Compound & Space group & Theory & Incompressibility [GPa] \\
\hline
GaCr2VN2 & P-6m2 & DFT (r2SCAN) & 192 \\
Sc2S3 & Fddd & r2SCAN+rVV10 & 64 \\